Simulation summary

| Crystal | Case | Method | Remark | Quadrupole coupling C_Q of ⁶⁷Zn [MHz] |
|---|---|---|---|---|
| amorphous InGaZnO4 (cooled at 3 K/ps) | Zn atom (bonded to 4 O; to 5 O without the defect; 3.65 Å from the defect) at an O vacancy (charge +2; the missing O was bonded to 1 Ga and 2 Zn; nearest metals Ga at 2.0 Å, Zn at 2.1 Å, Zn at 2.7 Å, Ga at 3.1 Å and Ga at 3.1 Å) | HSE06 on r2SCAN geometries | such values missed their lab check; a learned potential made the glass; the structure isn't a minimum in HSE06; includes a lasting rearrangement of the glass | -11.2 |